HISS predicts that the O interstitial at the a-SiO2/a-InGaZnO4 interface, structural model 2 (defect bonded to 2 In and 1 Zn at q = +2 and to 2 In and 1 Zn at q = -2, located in amorphous InGaZnO4 1.1 Å from interface 2) (remark: one site in one model; the defect moves or rebonds away from this site; not converged with the cell's size; the same calculation in HSE06 missed its lab check) has a 0/-2 trap level above the valence band edge of amorphous InGaZnO4 of 2.38 eV.